First-principles data

With r2SCAN+rVV10//rev-vdW-DF2, we obtain for HCOOH(a) → HCO(a) + OH(a) on Mo(321) precovered with 3.0 × 10¹⁴ (CH3)3CN/cm² (in-plane cell area 1.67 nm²) (remark: the same calculation in rev-vdW-DF2 missed its lab check on clean surfaces' barriers; the layer has a lower arrangement that the search missed; counts from the reactant's rearranged layer; the top may be too high, as its layer is in a higher form than the reactant's; the search may have missed a lower arrangement of the layer; any barrier to entering the layer is left out) an energy of the transition state relative to the gas-phase reactant of -1.28 eV.
Calculations on the reaction CH3CH(CH3)OH* → CH3C(CH3)OH* + H* on Ru(0001) precovered with 2.9 PF3 per nm² (1.02 nm² cell) with optB88-vdW//rev-vdW-DF2 (remark: the same calculation in rev-vdW-DF2 missed its lab check on clean surfaces' barriers; any barrier to entering the layer is left out) yield an energy of the transition state relative to the gas-phase reactant of -0.30 eV.
With r2SCAN+rVV10//rev-vdW-DF2, we obtain for the reaction NH3* → NH2* + H* on Rh(211) precovered with 1.7 (Cp) per nm² (1.78 nm² cell) (remark: the same calculation in rev-vdW-DF2 missed its lab check on clean surfaces' barriers; the search may have missed a lower arrangement of the layer; any barrier to entering the layer is left out; the slab's lower magnetic state isn't used) an energy of the transition state relative to the gas-phase reactant of -0.31 eV.
Calculations on dissociation of one CH3CH(CH2)CH3 ligand from adsorbed Al(CH3CH(CH2)CH3)3, giving Al(CH3CH(CH2)CH3)2* and CH3CH(CH2)CH3*, on Al/Ni-terminated NiAl(110) at a Cl precoverage of 6.1 nm⁻² (in-plane cell area 1.64 nm²) with r2SCAN+rVV10//rev-vdW-DF2 (remark: the same calculation in rev-vdW-DF2 missed its lab check on clean surfaces' barriers; the saddle has no imaginary mode on a rigid slab; the layer rearranges into a higher form than its reference, and a lower one may exist; the search may have missed a lower arrangement of the layer; the saddle is mainly another motion than the bond's breaking) yield an energy of the transition state relative to the gas-phase reactant of -0.76 eV.
Calculations on the reaction Mo((CH3)3CN)2(N(CH3)2)2* → Mo((CH3)3CN)2(CH3NCH2)(N(CH3)2)* + H* on Si-terminated tetragonal MoSi2(112) precovered with 1.8 (CH3)3CN per nm² (in-plane cell area 1.65 nm²) with RPBE//rev-vdW-DF2 (remark: the barrier may be far too high, as the path may not begin at the reactant's lowest pose; the surface itself rearranges; only an estimate, as no saddle converged) yield an energy of the transition state relative to the gas-phase reactant of 3.46 eV and an energy of the transition state less that on the clean surface, both relative to the gas of 1.41 eV.
Calculations on the reaction Si3H8* → SiH3SiH2* + SiH3* on Si-terminated C54-TiSi2(111) precovered with 4.4 CH3CH(CH3)O per nm² (in-plane cell area 1.36 nm²) with RPBE//rev-vdW-DF2 (remark: the layer has a lower arrangement that the search missed; the saddle has no imaginary mode on a rigid slab; the surface itself rearranges; counts from the reactant's rearranged layer; the top may be too high, as its layer is in a higher form than the reactant's; the search may have missed a lower arrangement of the layer) yield an energy of the transition state relative to the gas-phase reactant of 4.11 eV.
Calculations on the reaction Al(CH3)2Cl* → Al(CH3)2* + Cl* on Al-terminated γ-TiAl(110) precovered with 6.6 I per nm² (in-plane cell area 1.37 nm²) with rev-vdW-DF2 (remark: this method missed its lab check on clean surfaces' barriers; the surface itself rearranges; the layer rearranges into a higher form than its reference, and a lower one may exist; may include a further rebuilding of the surface; any barrier to entering the layer is left out) yield an energy of the transition state relative to the gas-phase reactant of -0.18 eV.
Calculations on the splitting of surface-bound HCOOH into surface-bound HCOO and H on the iridium (111) surface already carrying 1.2 ethylcyclopentadienyl ligands per square nanometer (in-plane cell area 1.61 nm²) with r2SCAN+rVV10//rev-vdW-DF2 (remark: the same calculation in rev-vdW-DF2 missed its lab check on clean surfaces' barriers; any barrier to entering the layer is left out) yield an energy of the transition state relative to the gas-phase reactant of -0.66 eV.
Calculations on the surface reaction Ti(CH3)Cl3(a) → TiCl3(a) + CH3(a) on Al-terminated Al3Ti(110) with H preadsorbed at 17.1 atoms nm⁻² (in-plane cell area 1.4 nm²) with rev-vdW-DF2 (remark: this method missed its lab check on clean surfaces' barriers; the saddle has no imaginary mode on a rigid slab; the layer rearranges into a higher form than its reference, and a lower one may exist; the search may have missed a lower arrangement of the layer; any barrier to entering the layer is left out) yield an energy of the transition state relative to the gas-phase reactant of -0.80 eV.
Calculations on the reaction SiO* → O* + Si* on Si-terminated Mo3Si(110) precovered with 17.7 Si per nm² (in-plane cell area 1.35 nm²) with rev-vdW-DF2 (remark: this method missed its lab check on clean surfaces' barriers; the barrier may be too high, as the path starts above the reactants' lowest state; the search may have missed a lower arrangement of the layer) yield an energy of the transition state relative to the gas-phase reactant of -1.82 eV and an energy of the transition state less that on the clean surface, both relative to the gas of 0.15 eV.
With RPBE//rev-vdW-DF2, we obtain for the surface step RhCl(CO)2* → Rh(CO)2* + Cl* on the Si-terminated (011) facet of MnP-structured RhSi (axis convention b < a < c) at 12.6 Si/nm² precoverage (in-plane cell area 1.58 nm²) (remark: the saddle has no imaginary mode on a rigid slab; the search may have missed a lower arrangement of the layer; the saddle is mainly another motion than the bond's breaking) an energy of the transition state relative to the gas-phase reactant of -1.64 eV and an energy of the transition state less that on the clean surface, both relative to the gas of 0.30 eV.
Calculations on the reaction NiCp(NO)* → Ni(cyclo[CCHCHCHCH])(NO)* + H* on Ni/Si-terminated NiSi(111) precovered with 2.6 Si per nm² (1.16 nm² cell) with optB88-vdW//rev-vdW-DF2 (remark: the same calculation in rev-vdW-DF2 missed its lab check on clean surfaces' barriers) yield an energy of the transition state relative to the gas-phase reactant of -0.63 eV.